Computed values

1. Sc3Pd2In3 (P-62m), neutral In-on-Sc antisite, 24-atom cell, from the pure elements: r²SCAN+SOC E_f 1.47 eV